At the r2SCAN on r2SCAN+rVV10 geometries level, a Cl atom (bonded to Zr of the surface; one of 2 alike) of reacted PCl3 (split into ClP (on O) and 2 × Cl (on Zr)) on hydroxylated m-ZrO2(-111) slab with 4.5 bridge-bonded OH per nm² of surface (θ = 0.75 nm⁻²) (remark: other products may be lower) shows a ground-state q_Bader(Cl) of -0.70 e, a Cl Bader charge (core-hole state, incl. hole charge) of 0.02 e, an adsorbate Bader electron gain in the core-hole state (overstates charge transfer) of 0.23 and a peak-to-peak variation of the initial-state chlorine 2p3/2 shift among like atoms of 0.25 eV.